Calculated properties

We ran r²SCAN + spin-orbit coupling on hole transport in bismuth tungsten oxide (Bi2WO6) (space group P4_2/mnm) and found that its Seebeck coefficient at 300 K (doping 1e+18 per cm³) is 465 μV/K, its Seebeck coefficient at 300 K (doping 1e+19 per cm³) is 272 μV/K, its Seebeck coefficient at 300 K (doping 1e+20 per cm³) is 118 μV/K and its Seebeck coefficient at 300 K (doping 1e+21 per cm³) is 78 μV/K.
When Ag2Ga2Se3S (space group C2) is calculated with r2SCAN meta-GGA, the theoretical least direct gap is 1.07 eV.
We ran HSE06 + spin-orbit coupling on mobile electrons in RbSbS2 (space group P-1) and found that its highest power factor over relaxation time (300 K) is 21 ×10¹⁰ W/(m K² s), its highest power factor over relaxation time (600 K) is 41 ×10¹⁰ W/(m K² s) and its highest power factor over relaxation time (900 K) is 53 ×10¹⁰ W/(m K² s).
We ran r²SCAN + spin-orbit coupling on electrons in Sr2LaTaO6 (space group P21/c) and found that its Seebeck coefficient at 300 K (doping 1e+18 per cm³) is -489 μV/K, its Seebeck coefficient at 300 K (doping 1e+19 per cm³) is -294 μV/K, its Seebeck coefficient at 300 K (doping 1e+20 per cm³) is -130 μV/K and its Seebeck coefficient at 300 K (doping 1e+21 per cm³) is -87 μV/K.